Task: estimate the PBE+D3 result for the (10-10) surface of wurtzite CdS (space group P63mc) (10.9 Å film) (remark: doubtful: it includes the strain energy of another functional's geometry).
Answer: surface energy 0.50 J/m²

Task: estimate the r2SCAN result for neutral V<sub>N</sub> (4-fold site) in BiTaN<sub>2</sub>S (space group P-6m2) (30-atom cell, chemical potentials of the pure elements).
Answer: defect formation energy 0.36 eV